Calculated properties

Task: estimate the harmonic transition-state theory on r²SCAN+rVV10//rev-vdW-DF2 result for decomposition of NiCl2* to NiCl* + Cl* on Ni/Si-terminated NiSi(111) preloaded with 6.9 Cl/nm² (slab cell with a surface area of 1.16 nm²) (remark: the same calculation in rev-vdW-DF2 missed its lab check on clean surfaces' barriers; the saddle has no imaginary mode on a rigid slab; the layer rearranges into a higher form than its reference, and a lower one may exist).
Answer: log10 of the reactive sticking probability at 300 °C, assuming no blocking by the layer 0.0

Q: What does harmonic transition-state theory on r²SCAN+rVV10//rev-vdW-DF2 give for AlI3* → AlI2* + I* on NiAl(110) (Al/Ni-terminated) with 1.2 nm⁻² of preadsorbed 1,4-diisopropyl-1,4-diazabutadiene (1.64 nm² cell, iPr-dad: 1,4-diisopropyl-1,4-diazabutadiene) (remark: the same calculation in rev-vdW-DF2 missed its lab check on clean surfaces' barriers; an earlier saddle may be higher; may be too fast, as any rise to the separated fragments isn't counted)?
A: The log10 of the reactive sticking probability at 300 °C, assuming no blocking by the layer is 0.0.

Q: What does harmonic transition-state theory on RPBE//rev-vdW-DF2 give for the reaction Rh(hfac)(CO)2* → Rh(CO)2* + hfac* on Rh(111) precovered with 23.5 B per nm² (1.57 nm² cell, hfac: hexafluoroacetylacetonate) (remark: the layer has a lower arrangement that the search missed; the saddle has no imaginary mode on a rigid slab; the surface itself rearranges; the search may have missed a lower arrangement of the layer; DFT didn't follow the whole path; an earlier saddle may be higher; may be too fast, as any rise to the separated fragments isn't counted)?
A: The log10 of the reactive uptake coefficient per gas-surface collision at T = 300 °C is -5.3.

Q: What does harmonic transition-state theory on optB88-vdW//rev-vdW-DF2 give for the reaction Al(EtCp)(CH3)2* → Al(EtCp)(CH3)* + CH3* on Al-terminated Ni2Al3(10-11) (remark: the same calculation in rev-vdW-DF2 missed its lab check on barriers; the saddle has no imaginary mode on a rigid slab; the saddle is mainly another motion than the bond's breaking; further bonds break past the saddle)?
A: The log10 of the reactive uptake coefficient per gas-surface collision at T = 300 °C is 0.0.

Q: What does harmonic transition-state theory on RPBE//rev-vdW-DF2 give for the reaction MoF5* → MoF4* + F* on Mo(110) precovered with 10.7 NH per nm² (1.12 nm² cell) (remark: the barrier may be too high, as the path starts above the reactants' lowest state; the saddle has no imaginary mode on a rigid slab; the layer rearranges into a higher form than its reference, and a lower one may exist; may be too fast, as any rise to the separated fragments isn't counted)?
A: The log10 of the reactive sticking probability at 300 °C, assuming no blocking by the layer is -4.2.

Task: estimate the harmonic transition-state theory on rev-vdW-DF2 result for NH3* → NH2* + H* on Ir(111) precovered with 2.9 PF3/nm² (slab cell with a surface area of 1.03 nm²) (remark: this method missed its lab check on clean surfaces' barriers; any barrier to entering the layer is left out).
Answer: log10 of the reactive sticking probability at 300 °C, assuming no blocking by the layer -2.4

Task: estimate the harmonic transition-state theory on optB88-vdW//rev-vdW-DF2 result for the surface reaction AlCl3* → AlCl2* + Cl* over Al3Sc(111) (Al/Sc termination) at a Me-amd coverage of 2.5 per nm² (2.03 nm² cell, Me-amd: N,N'-dimethylacetamidinate) (remark: the same calculation in rev-vdW-DF2 missed its lab check on clean surfaces' barriers; the saddle has no imaginary mode on a rigid slab; the layer rearranges into a higher form than its reference, and a lower one may exist; may be too fast, as any rise to the separated fragments isn't counted).
Answer: log10 of the reactive sticking probability at 300 °C, assuming no blocking by the layer 0.0

Q: What does harmonic transition-state theory on rev-vdW-DF2 give for the HCOOH* → CHOH* + O* step on the (0001) facet of Ru precovered with 1.3 DMBD per nm² (1.59 nm² cell, dmbd: 2,3-dimethylbutadiene) (remark: this method missed its lab check on clean surfaces' barriers; any barrier to entering the layer is left out)?
A: The log10 of the reactive sticking probability at 300 °C, assuming no blocking by the layer is -3.2.

Task: estimate the harmonic transition-state theory on rev-vdW-DF2 result for the reaction SiH3Cl* → SiH2Cl* + H* on Si-terminated IrSi(011) (axes b < a < c) precovered with 8.9 Cl per nm² (slab cell with a surface area of 1.57 nm²) (remark: this method missed its lab check on clean surfaces' barriers; the saddle has no imaginary mode on a rigid slab; any barrier to entering the layer is left out; DFT didn't follow the whole path).
Answer: log10 of the reactive sticking probability at 300 °C, assuming no blocking by the layer -6.7

Q: What does harmonic transition-state theory on optB88-vdW//rev-vdW-DF2 give for Si2H6* → 2 SiH3* on Si-terminated NbSi2(10-12) with 7.8 CH3O/nm² preadsorbed (slab cell with a surface area of 1.53 nm²) (remark: the same calculation in rev-vdW-DF2 missed its lab check on clean surfaces' barriers; the surface itself rearranges; the barrier may be too low, as DFT didn't follow the whole path)?
A: The log10 of the reactive sticking probability at 300 °C, assuming no blocking by the layer is -25.8.

Task: estimate the harmonic transition-state theory on optB88-vdW//rev-vdW-DF2 result for the reaction Ru(CO)4* → Ru(CO)3* + CO* on Ru/Si-terminated CsCl-type RuSi(110) precovered with 10.3 H per nm² (0.97 nm² cell) (remark: the same calculation in rev-vdW-DF2 missed its lab check on clean surfaces' barriers; the layer rearranges into a higher form than its reference, and a lower one may exist; only an estimate, as no saddle converged; may be too fast, as any rise to the separated fragments isn't counted).
Answer: log10 of the reactive sticking probability at 300 °C, assuming no blocking by the layer 0.0

Task: estimate the harmonic transition-state theory on r²SCAN+rVV10//rev-vdW-DF2 result for SiH2I2(ads) → SiHI2(ads) + H(ads) on WSi2(112) (tetragonal, Si termination, Br precoverage 6.4 nm⁻²) (slab cell with a surface area of 1.24 nm²) (remark: the same calculation in rev-vdW-DF2 missed its lab check on clean surfaces' barriers; the layer has a lower arrangement that the search missed; the surface itself rearranges; the layer rearranges into a higher form than its reference, and a lower one may exist).
Answer: log10 of the reactive sticking probability at 300 °C, assuming no blocking by the layer -15.9

Task: estimate the harmonic transition-state theory on RPBE//rev-vdW-DF2 result for the reaction Ti(C6H6)2* → Ti(cyclo[CCHCHCHCHCH])(C6H6)* + H* on Si-terminated C54-TiSi2(111) precovered with 8.8 Cl per nm² (slab cell with a surface area of 1.82 nm²) (remark: the layer has a lower arrangement that the search missed; the barrier may be far too high, as the path may not begin at the reactant's lowest pose; the surface itself rearranges; the layer rearranges into a higher form than its reference, and a lower one may exist; may include a further rebuilding of the surface; any barrier to entering the layer is left out; only an estimate, as no saddle converged; may be too fast, as any rise to the separated fragments isn't counted).
Answer: log10 of the reactive sticking probability at 300 °C, assuming no blocking by the layer -20.0

Task: estimate the harmonic transition-state theory on rev-vdW-DF2 result for SiHCl3(ads) → SiHCl2(ads) + Cl(ads) on MoSi2(112) (tetragonal, Si termination, F precoverage 14.5 nm⁻²) (slab cell with a surface area of 1.24 nm²) (remark: this method missed its lab check on clean surfaces' barriers; the layer has a lower arrangement that the search missed; the surface itself rearranges; the layer rearranges into a higher form than its reference, and a lower one may exist; may include a further rebuilding of the surface).
Answer: log10 of the reactive sticking probability at 300 °C, assuming no blocking by the layer -28.9

Q: What does harmonic transition-state theory on optB88-vdW//rev-vdW-DF2 give for the reaction Ti(CH3)Cl3* → TiCl3* + CH3* on Al-terminated γ-TiAl(110) precovered with 8.8 Cl per nm² (1.37 nm² cell) (remark: the same calculation in rev-vdW-DF2 missed its lab check on clean surfaces' barriers; the layer has a lower arrangement that the search missed; the surface itself rearranges; counts from the reactant's rearranged layer; the top may be too high, as its layer is in a higher form than the reactant's; the search may have missed a lower arrangement of the layer; may include a further rebuilding of the surface; the layer is metastable; no saddle, and the path may rise further; may be too fast, as any rise to the separated fragments isn't counted)?
A: The log10 of the reactive sticking probability at 300 °C, assuming no blocking by the layer is -19.0.

Task: estimate the harmonic transition-state theory on r²SCAN+rVV10//rev-vdW-DF2 result for the reaction Cu(dmap)2* → Cu(CH3N(CH3)CH2C(CH3)O)(dmap)* + H* on Al-terminated θ-CuAl2(001) precovered with 16.4 H per nm² (1.83 nm² cell, dmap: 1-dimethylamino-2-propoxide) (remark: the same calculation in rev-vdW-DF2 missed its lab check on clean surfaces' barriers; the saddle has no imaginary mode on a rigid slab; the surface itself rearranges; the layer rearranges into a higher form than its reference, and a lower one may exist; may include a further rebuilding of the surface; may be too fast, as any rise to the separated fragments isn't counted).
Answer: log10 of the reactive sticking probability at 300 °C, assuming no blocking by the layer 0.0

Task: estimate the harmonic transition-state theory on r²SCAN+rVV10//rev-vdW-DF2 result for the reaction Al(CH3CH(CH2)CH3)3* → Al(CH3CH(CH2)CH3)2* + CH3CH(CH2)CH3* on Al-terminated RuAl(100) precovered with 1.9 CH3CH(CH2)CH3 per nm² (slab cell with a surface area of 1.61 nm²) (remark: the same calculation in rev-vdW-DF2 missed its lab check on clean surfaces' barriers; any barrier to entering the layer is left out; may be too fast, as any rise to the separated fragments isn't counted).
Answer: log10 of the reactive sticking probability at 300 °C, assuming no blocking by the layer -0.3

Q: What does harmonic transition-state theory on optB88-vdW//rev-vdW-DF2 give for the elementary step Al(CH3)2Cl* → Al(CH3)2* + Cl* on the Cl-precovered (10.0 per nm²) Al-terminated Al3Ti(110) surface (slab cell with a surface area of 1.4 nm²) (remark: the same calculation in rev-vdW-DF2 missed its lab check on clean surfaces' barriers; the surface itself rearranges; counts from the reactant's rearranged layer; may include a further rebuilding of the surface; may be too fast, as any rise to the separated fragments isn't counted)?
A: The log10 of the reactive sticking probability at 300 °C, assuming no blocking by the layer is -30.3.

Q: What does harmonic transition-state theory on RPBE//rev-vdW-DF2 give for SiHCl3(ad) → SiCl3(ad) + H(ad) on Ni-terminated δ-Ni2Si(100) (axis lengths b < a < c) with Ni precoverage 22.9 nm⁻² (slab cell with a surface area of 1.05 nm²) (remark: the saddle is mainly another motion than the bond's breaking; may be too fast, as any rise to the separated fragments isn't counted)?
A: The log10 of the reactive uptake coefficient per gas-surface collision at T = 300 °C is -4.7.

Task: estimate the harmonic transition-state theory on optB88-vdW//rev-vdW-DF2 result for the reaction Co(acac)3* → Co(CH3C(O)CHC(CH2)O)(acac)2* + H* on Co/Si-terminated CoSi(100) precovered with 1.3 acac per nm² (1.56 nm² cell, acac: acetylacetonate) (remark: the same calculation in rev-vdW-DF2 missed its lab check on clean surfaces' barriers; any barrier to entering the layer is left out; may be too fast, as any rise to the separated fragments isn't counted).
Answer: log10 of the reactive sticking probability at 300 °C, assuming no blocking by the layer -6.1

Q: What does harmonic transition-state theory on RPBE//rev-vdW-DF2 give for the reaction IrCl(CO)3* → IrCl(CO)2* + CO* on Al/Ir-terminated IrAl(110) precovered with 15.6 Ir per nm² (1.02 nm² cell) (remark: the barrier may be far too high, as the path may not begin at the reactant's lowest pose; may be too fast, as any rise to the separated fragments isn't counted)?
A: The log10 of the reactive uptake coefficient per gas-surface collision at T = 300 °C is 0.0.

Task: estimate the harmonic transition-state theory on RPBE//rev-vdW-DF2 result for I loss from AlI3* to give AlI2* and I* on the Al-terminated (110) facet of Al3Ta already carrying 7.2 Br adatoms per nm² (slab cell with a surface area of 1.4 nm²) (remark: the layer has a lower arrangement that the search missed; the surface itself rearranges; counts from the reactant's rearranged layer; may include a further rebuilding of the surface; any barrier to entering the layer is left out; may be too fast, as any rise to the separated fragments isn't counted).
Answer: log10 of the reactive sticking probability at 300 °C, assuming no blocking by the layer -13.0

Task: estimate the harmonic transition-state theory on optB88-vdW//rev-vdW-DF2 result for the reaction Rh(CH2CHCH2)(CO)2* → Rh(CH2CHCH2)(CO)* + CO* on Si-terminated MnP-type RhSi(011) (axes b < a < c) precovered with 20.2 Rh per nm² (1.58 nm² cell) (remark: the same calculation in rev-vdW-DF2 missed its lab check on clean surfaces' barriers; the surface itself rearranges; may be too fast, as any rise to the separated fragments isn't counted).
Answer: log10 of the reactive uptake coefficient per gas-surface collision at T = 300 °C 0.0

Task: estimate the harmonic transition-state theory on rev-vdW-DF2 result for the decomposition of RhCl(CO)2* to RhCl(CO)* + CO* on Cl-covered Al/Rh-terminated RhAl(110) at 5.9 Cl/nm² (slab cell with a surface area of 1.01 nm²) (remark: this method missed its lab check on clean surfaces' barriers; may be too fast, as any rise to the separated fragments isn't counted).
Answer: log10 of the reactive sticking probability at 300 °C, assuming no blocking by the layer 0.0